PBE0-D3(BJ) gives the gas-phase reaction Zn(Me-amd)2 → Zn(Me-amd) + Me-amd (Me-amd: N,N'-dimethylacetamidinato) (remark: not checked against measurements) a bond dissociation enthalpy at 298 K of 344.0 kJ/mol and a reaction entropy at 298 K and 1 bar of 191 J/(mol K). ωB97M-V//PBE0-D3(BJ) gives the gas-phase reaction SnCpMe3 → SnMe3 + Cp (remark: not checked against measurements) a bond dissociation enthalpy at 298 K of 240.2 kJ/mol, a Gibbs energy of reaction at 298 K and 1 bar of 187 kJ/mol, a Gibbs energy of reaction at 500 K and 1 bar of 149 kJ/mol and a Gibbs energy of reaction at 700 K and 1 bar of 112 kJ/mol. r²SCAN-D4//PBE0-D3(BJ) gives the gas-phase reaction HfCl3(OSiH3) → HfCl3 + OSiH3 (remark: not checked against measurements) a bond dissociation enthalpy at 298 K of 562.0 kJ/mol. PBE0-D3(BJ) gives the gas-phase reaction GaH2I → GaH2 + I (remark: not checked against measurements) a bond dissociation enthalpy at 298 K of 316.5 kJ/mol and a reaction entropy at 298 K and 1 bar of 122 J/(mol K). ωB97M-V//PBE0-D3(BJ) predicts that the gas-phase reaction GeF4(NH3) → GeF4 + NH3 (remark: not checked against measurements) has a bond dissociation enthalpy at 298 K of 70.1 kJ/mol, a Gibbs energy of reaction at 298 K and 1 bar of 30 kJ/mol, a Gibbs energy of reaction at 500 K and 1 bar of 2 kJ/mol and a Gibbs energy of reaction at 700 K and 1 bar of -25 kJ/mol. ωB97M(2)//PBE0-D3(BJ) gives the gas-phase reaction WF3Cl3 → WF2Cl3 + F a bond dissociation enthalpy at 298 K of 394.7 kJ/mol. PBE0-D3(BJ) predicts that the gas-phase reaction ZnCl(iPr-amd) → ZnCl + iPr-amd (iPr-amd: N,N'-diisopropylacetamidinato) (remark: not checked against measurements) has a bond dissociation enthalpy at 298 K of 354.5 kJ/mol and a reaction entropy at 298 K and 1 bar of 173 J/(mol K). ωB97M-V//PBE0-D3(BJ) predicts that the gas-phase reaction WEtF5 → WF5 + Et has a bond dissociation enthalpy at 298 K of 183.2 kJ/mol, a Gibbs energy of reaction at 298 K and 1 bar of 123 kJ/mol, a Gibbs energy of reaction at 500 K and 1 bar of 81 kJ/mol and a Gibbs energy of reaction at 700 K and 1 bar of 41 kJ/mol. ωB97M-V//PBE0-D3(BJ) predicts that the gas-phase reaction SiCl3(OPh) → SiCl3 + OPh (remark: not checked against measurements) has a bond dissociation enthalpy at 298 K of 414.5 kJ/mol, a Gibbs energy of reaction at 298 K and 1 bar of 359 kJ/mol, a Gibbs energy of reaction at 500 K and 1 bar of 318 kJ/mol and a Gibbs energy of reaction at 700 K and 1 bar of 277 kJ/mol. CCSD(T)//PBE0-D3(BJ) predicts that the gas-phase reaction Fe(allyl)2 → Fe(allyl) + allyl (remark: not checked against measurements; a ground state's spin is unsure; a large T1 diagnostic; the program warned about an electronic state) has a bond dissociation enthalpy at 298 K of 364.4 kJ/mol. PBE0-D3(BJ) gives the gas-phase reaction HfPh(OMe)3 → Hf(OMe)3 + Ph (remark: not checked against measurements) a bond dissociation enthalpy at 298 K of 349.7 kJ/mol and a reaction entropy at 298 K and 1 bar of 196 J/(mol K). ωB97M-V//PBE0-D3(BJ) predicts that the gas-phase reaction SiHBr3 → SiHBr2 + Br has a bond dissociation enthalpy at 298 K of 373.8 kJ/mol, a Gibbs energy of reaction at 298 K and 1 bar of 330 kJ/mol, a Gibbs energy of reaction at 500 K and 1 bar of 300 kJ/mol and a Gibbs energy of reaction at 700 K and 1 bar of 270 kJ/mol. ωB97M(2)//PBE0-D3(BJ) predicts that the gas-phase reaction TeHI → TeH + I (remark: spin-orbit coupling is treated only roughly) has a bond dissociation enthalpy at 298 K of 157.0 kJ/mol. ωB97M-V//PBE0-D3(BJ) in PySCF predicts that the gas-phase reaction Sb(OMe)3 → Sb(OMe)2 + OMe (remark: not checked against measurements) has a bond dissociation enthalpy at 298 K of 310.6 kJ/mol. r²SCAN-D4//PBE0-D3(BJ) predicts that the gas-phase reaction CHF3 → CHF2 + F has a bond dissociation enthalpy at 298 K of 513.7 kJ/mol. r²SCAN-D4//PBE0-D3(BJ) gives the gas-phase reaction SeMe(OH) → SeMe + OH (remark: not checked against measurements) a bond dissociation enthalpy at 298 K of 258.0 kJ/mol.